Simulation summary

We ran GGA-PBEsol on a neutral P antisite on the Ru site (P(Ru)) in FeRuP2 in Pmc21 (32-atom cell) and found that its electronic DOS in a window of about ±0.4 eV centered on the Fermi energy is 0.495 states/eV per atom, its degree of spin polarisation around EF is -6.99 %, its total spin magnetic moment of the cell is 1.105 μB and its maximum atom-resolved spin moment is 0.401 μB.

We ran HISS on Ge replacing Sb (Ge(Sb)) in Sn2LaSb in P4/mmm (1 in 8) and found that its electronic DOS in a window of about ±0.4 eV centered on the Fermi energy is 0.487 states/eV per atom.

When NiPtNb2 in I4/mmm is calculated with HSE, the electronic DOS in a window of about ±0.4 eV centered on the Fermi energy is 0.559 states/eV per atom.

When Hf6Zr2Mn in P-62m is calculated with GGA-PBEsol, the electronic DOS in a window of about ±0.4 eV centered on the Fermi energy is 1.138 states/eV per atom.

We ran LDA on PbGeSe3 in P2/m and found that its electronic DOS in a window of about ±0.4 eV centered on the Fermi energy is 0.503 states/eV per atom.

When PtCo3Fe3 in I4mm is calculated with r²SCAN, the electronic DOS in a window of about ±0.4 eV centered on the Fermi energy is 0.735 states/eV per atom and the degree of spin polarisation around EF is -65.63 %.

When SnSc3O in Pm-3m is calculated with r²SCAN, the electronic DOS in a window of about ±0.4 eV centered on the Fermi energy is 0.932 states/eV per atom.

When SnCdTe2 in P4/mmm is calculated with GGA-PBEsol, the electronic DOS in a window of about ±0.4 eV centered on the Fermi energy is 0.263 states/eV per atom, the isotropic shear modulus μ (Hill approximation) is 22.03 GPa, the VRH Young's modulus is 57.83 GPa, the ν_VRH is 0.313, the polycrystalline P-wave velocity is 3.403 km s⁻¹ and the transverse sound velocity vt of the polycrystalline aggregate is 1.776 km s⁻¹.